trigonal Al$_{10}$TaNb (P312, #149); DFT (PBE); computed energy band gap 0.00 eV
Zn2HfGeO6 (R3); WC; computed energy band gap 3.02 eV
monoclinic AlIn$_{2}$YN$_{4}$ (P2/m, #10); GW (G0W0 from PBEsol); computed energy band gap 1.07 eV
Y3Si6N11 (P4bm), at 9 GPa; DFT (r2SCAN); computed energy band gap 3.47 eV